Formula & System & Theory & Remark & Nuclear quadrupole coupling constant C_Q of ¹⁷O [MHz] \\
\hline
melt-quenched amorphous InGaZnO$_{4}$ (quench rate 3 K/ps) & O atom (bonded to 2 In and 1 Zn at 1.97 to 2.14 Å), melt-quench model no. 7, without defects & HSE06 on r2SCAN geometries & such values missed their lab check; a learned potential made the glass; the sign means little, as η is near 1 & -4.03 \\